a-InGaZnO4 (cooling rate 3 K/ps), O atom (bonded to 1 In and 3 Zn; 3.65 Å from the defect) at an O vacancy (charge +2; the missing O was bonded to 1 In, 2 Ga and 1 Zn; nearest metals In at 2.2 Å, Zn at 2.4 Å, Ga at 2.5 Å, Ga at 2.8 Å and In at 3.1 Å) by r²SCAN (remark: such values missed their lab check; a learned potential made the glass) => electric quadrupole coupling constant C_Q of the O-17 nucleus -1.55 MHz, electric-field-gradient (EFG) asymmetry η 0.86